We ran r²SCAN ΔSCF on the mean line of the regular O atoms 3 to 5.5 Å from the metal in the orthorhombic Hf0.5Zr0.5O2 in a stack of orthorhombic Hf0.5Zr0.5O2 MIM structure (W(001) electrodes, O excess of 6.0 atoms/nm²) (remark: one small model of the interface; the stack has a lower, rebuilt form; the oxide's binding energies are probably too high) and found that its core-level O 1s binding energy (from the Fermi level, calibrated to one measured line) is 530.70 eV.
When a surface O atom (bonded to 2 Hf, and to Hf of the adsorbate; level with the adsorbate-free surface's top heavy atom) beside the adsorbed product of the step Hf(NEtMe)4 → Hf(NEtMe)3* + NEtMe* on HfO2(-111) (monoclinic, clean surface) (coverage 0.76 per nm²) is calculated with HSE06 ΔSCF on r²SCAN+rVV10 geometries (remark: its lab check passed, but had no case like this; the product may have lower forms), the core-level O 1s binding energy (from the vacuum level of the adsorbate-free surface, calibrated to one measured line) is 535.39 eV and the core-level O 1s binding-energy shift (relative to the substrate's own line) is -0.09 eV.
When an O atom (in C4H11O3Si; bonded to H and Si; donating an H bond to O) of the adsorbed product of the step O-Si(OEt)3* + H2O → O-Si(OH)(OEt)2* + EtOH (earlier: Si(OEt)4 binds at O-H and loses OEt as EtOH) on amorphous SiO2 surface at a coverage of 4.1 OH per nm² (coverage 0.69 per nm²) is calculated with r²SCAN ΔSCF on r²SCAN+rVV10 geometries (remark: its lab check passed, but had no case like this; one small patch, and a learned potential made the glass; the surface is metastable, as it has a lower form; the product may have lower forms), the core-level O 1s binding energy (from the vacuum level of the adsorbate-free surface, calibrated to one measured line) is 537.98 eV, the core-level O 1s binding-energy shift (relative to the substrate's own line) is -0.23 eV, the initial-state part of the O 1s shift (relative to the substrate's own line) is -0.69 eV and the final-state (screening) part of the O 1s shift (relative to the substrate's own line) is 0.46 eV.
We ran PBEsol ΔSCF on r²SCAN geometries on an O atom (bonded to 2 Hf at 1.91 to 1.94 Å with an angle of 134°; 3.2 Å into the monoclinic HfO2(001) from the electrode's outer plane) in a stack of monoclinic HfO2(001) between TaN(001) electrodes (remark: atoms' shifts narrowly missed their lab check; one small model of the interface; the stack has a lower, rebuilt form; the oxide's binding energies are probably too high) and found that its core-level O 1s binding energy (from the Fermi level, calibrated to one measured line) is 530.95 eV.
We ran PBEsol ΔSCF on r²SCAN+rVV10 geometries on a surface O atom (bonded to H and Al; level with the surface's top heavy atom; one of 2 alike) of amorphous Al2O3 surface at a coverage of 7.2 OH per nm² (remark: one small patch, and a learned potential made the glass; the surface is metastable, as it has a lower form) and found that its core-level O 1s binding energy (from the vacuum level, calibrated to one measured line) is 536.30 eV and its core-level O 1s binding-energy shift (relative to the substrate's own line) is 0.26 eV.
When the mean line of the regular O atoms inside the amorphous GeO2 in a stack of GeO2 on (110) germanium is calculated with r²SCAN ΔSCF on HSE06 geometries (remark: one small model of the interface), the core-level O 1s binding energy (from the valence band maximum of Ge, calibrated to one measured line) is 531.46 eV.
When a surface O atom (bonded to 3 Mo, and to S of the adsorbate; 0.2 Å above the adsorbate-free surface's top heavy atom) beside reacted SF6 (split into F3S (on O) and 3 × F (on Mo)) on Mo(110), with half a layer of O in threefold hollows (2×1) (coverage 0.89 per nm²) is calculated with RPBE ΔSCF on r²SCAN+rVV10 geometries (remark: its lab check passed, but had no case like this; other products may be lower), the core-level O 1s binding energy (from the Fermi level, calibrated to one measured line) is 531.21 eV.
We ran PBEsol ΔSCF on r²SCAN+rVV10 geometries on an O atom (in CHO; bonded to C, and to Ir of the surface) of reacted HCHO (split into CHO (on Ir and O) and H (on Ir)) on p(2×2)-O/Ir(111) (0.25 ML, fcc hollow) (coverage 0.98 per nm²) (remark: other products may be lower) and found that its core-level O 1s binding energy (from the Fermi level, calibrated to one measured line) is 531.58 eV.